Simulation summary

Within r²SCAN+rVV10, beryllium tin phosphide (BeSnP₂) [P4̄m2, No. 115] is found to have an E_f of -0.29 eV per atom. Within r²SCAN, Sc6Ni15Si7 [R3m] is found to have an E_f of -0.73 eV per atom. In₂Mg₁₃Ag₄GeTe₂₀ [I4̄, No. 82] was studied in r²SCAN+rVV10, where its crystallographic density Dx equals 4.51 g/cm^3 and its E_coh per atom equals 3.10 eV per atom. Within r²SCAN, Ni5Pd3 [R-3m] is found to have an E_f of 0.05 eV per atom.